Computed values

According to SG4, C4H9N5 (space group C2/c) has a calculated E<sub>g</sub>^dir of 5.187 eV.
According to SevenNet-0 (machine-learned potential), rhombohedral Bi<sub>2</sub>ScLiO<sub>6</sub> (space group R3) has an arithmetic mean of the Voigt and Reuss shear moduli of 33.10 GPa, a VRH-averaged elastic modulus E of 83.49 GPa, an elastic modulus C<sub>11</sub> of 159.2 GPa, an elastic modulus C<sub>12</sub> of 70.90 GPa, an elastic modulus C<sub>13</sub> of 44.13 GPa and an elastic modulus C<sub>33</sub> of 41.35 GPa.
According to DFT (r2SCAN), trigonal W<sub>7</sub>Mn<sub>2</sub> (space group P-3m1) has a volumetric mass density of 16.80 g/cm3, a mean nearest-neighbor separation of 2.680 Å, a lattice parameter along the a axis of 4.432 Å, a lattice parameter c of 8.116 Å and an average Mn-site bond length (14 nearest neighbors) of 2.890 Å.
According to PBEsol+D3, rhombohedral BiNaS<sub>2</sub> (space group R-3m) (remark: doubtful: it includes the strain energy of another functional's geometry) has a formation energy of -0.93 eV per atom.
According to r2SCAN+rVV10, monoclinic Sn<sub>4</sub>H<sub>8</sub>N<sub>2</sub>S<sub>2</sub> (space group C2/c) (biaxially strained by -1% in the (001) plane) has a lattice parameter along the a axis of 14.13 Å, a unit-cell edge length b of 5.492 Å, a lattice parameter c of 13.39 Å, a volumetric mass density of 3.717 g/cm3, a mean nearest-neighbor separation of 1.769 Å and a d<sub>min</sub>(H–first shell) of 1.706 Å.
According to hybrid DFT (HSE06), CsBiSe2 (space group R3m) has an elastic modulus C<sub>33</sub> of 63.54 GPa, an elastic modulus C<sub>44</sub> of 17.25 GPa, a Poisson's ratio (Hill) of 0.273, a speed of sound (longitudinal, polycrystalline) of 3.061 km s⁻¹, an isotropic aggregate V<sub>S</sub> of 1.711 km s⁻¹ and a Debye temperature from elastic wave velocities of 174.8 K.
According to SevenNet-0 (machine-learned potential), rhombohedral ZrTaCN (space group R-3m) has a bulk modulus B<sub>0</sub> of 273 GPa.
At the rMS-RPBEl level, tetragonal AgRu<sub>4</sub>MoNb<sub>2</sub> (space group P4/mmm) (biaxially strained by -3% in the (001) plane) shows an average volume per atom of 15.2 Å3/atom.
According to DFT (LDA), cubic BiAgCs<sub>2</sub>Br<sub>6</sub> (at p = 4.5 GPa) has a hole effective mass m<sub>h</sub>* harmonically averaged over directions of 0.255 mₑ.
At the AM05 level, tetragonal Nb<sub>2</sub>CoLaO<sub>7</sub>Br (space group P4/mmm) shows a density of electronic states g(E) within roughly 0.4 eV on either side of the Fermi level of 0.389 states/eV per atom, a spin polarization around the Fermi energy of -75.75 % and a largest on-site spin moment of 2.507 Bohr magnetons.
According to MACE-MPA-0 (machine-learned potential), tetragonal CdPdLa<sub>2</sub>Sb<sub>2</sub>O<sub>2</sub> (space group P-4m2) has a formation energy of -1.86 eV per atom.
According to PET-OMat-S (machine-learned potential), GdHgGa (space group P63/mmc) (+2% uniaxial strain along [1-100], other dimensions held) has an E(ε) − E(0) of 3.480 meV/atom and a uniaxial tensile stress (negative in compression) of 2.237 GPa.
At the DFT-PBEsol level, cubic BiCuCo (space group F-43m) shows a formation energy of 0.63 eV per atom.
At the r2SCAN+SOC level, Sc4Pd5In (space group P4/mmm) shows a formation energy of -0.87 eV per atom.
At the PET-MAD-S 1.6 (machine-learned potential) level, monoclinic BiSr<sub>4</sub>Br<sub>5</sub> (space group C2/m) shows a formation energy of -2.19 eV per atom.
At the DFT-PBEsol level, Mg2Hg2S3Se (space group Cmm2) (remark: doubtful) shows a ⟨ε<sub>∞</sub>⟩ of 6.883 and a polarization-averaged long-wavelength refractive index of 2.624.
According to DFT-PBEsol, orthorhombic CrP (space group Cmcm) has a density of electronic states g(E) within roughly 0.2 eV on either side of the Fermi level of 0.955 states/eV per atom and a Fermi velocity averaged over the Fermi surface of 2.425 10⁵ m/s.
At the hybrid DFT (HSE06) level, rhombohedral Al<sub>7</sub>P<sub>2</sub>As<sub>3</sub>Sb<sub>2</sub> (space group R3m) shows a calculated E<sub>g</sub>^dir of 1.317 eV.
According to DFT (LDA), tetragonal Co<sub>6</sub>WTa (space group I4mm) has a density of electronic states g(E) within roughly 0.2 eV on either side of the Fermi level of 1.161 states/eV per atom.
At the DFT-PBEsol level, Ca3MgGe4O12 (space group Pm) shows an average volume per atom of 10.2 Å3/atom.
At the rVV10 level, triclinic C<sub>12</sub>H<sub>8</sub>N<sub>2</sub>Se<sub>4</sub> (space group P-1) shows an electron effective mass m* of 0.48 mₑ.
According to DFT (LDA), tetragonal GaCoSc<sub>2</sub> (space group P4/mmm) has a formation energy of -0.56 eV per atom.
According to rVV10, triclinic C<sub>4</sub>H<sub>10</sub>Br<sub>2</sub>CuN<sub>10</sub> (space group P-1) (at p = 8 GPa) (remark: without LO-TO splitting) has a highest phonon wavenumber at q = 0 (without LO–TO splitting) of 3301 cm-1.
At the rev-vdW-DF2 level, NbWS4 (space group Cm) shows a density of electronic states g(E) within roughly 0.2 eV on either side of the Fermi level of 0.483 states/eV per atom.
At the MACE-MPA-0 (machine-learned potential) level, tetragonal In<sub>3</sub>Rh<sub>2</sub>Ru (space group P4/mmm) shows a formation energy of -0.28 eV per atom.
At the M06-SX level, tetragonal In<sub>2</sub>Au<sub>4</sub>Ca (space group I4/mmm) (biaxially strained by -3% in the (100) plane) shows a calculated electronic band gap of 0.00 eV.
According to DFT (LDA), CO<sub>2</sub>-III (at p = 6 GPa) has a lowest optical phonon frequency at Γ (imaginary shown as negative) of 115.6 cm-1.
According to PET-OMAD-S (machine-learned potential), triclinic Cu<sub>2</sub>C<sub>3</sub>S<sub>3</sub> (space group P-1) has an arithmetic mean of the Voigt and Reuss shear moduli of 18.60 GPa, a VRH-averaged elastic modulus E of 48.93 GPa, a Poisson's ratio (Hill) of 0.315, a speed of sound (longitudinal, polycrystalline) of 4.271 km s⁻¹, an isotropic aggregate V<sub>S</sub> of 2.219 km s⁻¹ and a Debye temperature from elastic wave velocities of 305.0 K.
Measurements on AgInTe2 (I-42d) find a formation enthalpy of -123 kJ/mol. According to SevenNet-l3i5 (machine-learned potential), AgInTe2 (space group Pca21) has a formation energy of -0.25 eV per atom.
At the DFT (r2SCAN) level, Ta2Co3NiSi4 (space group P-4m2) (remark: doubtful) shows a density of electronic states g(E) within roughly 0.2 eV on either side of the Fermi level of 0.337 states/eV per atom.
According to DFT (r2SCAN), Mn3FePt4 (space group P4/mmm) (remark: not the ground state) has a formation energy of -0.58 eV per atom.
At the HSE06+D3(BJ) level, PtS2Cl6 (space group P-1) shows a calculated electronic band gap of 3.12 eV.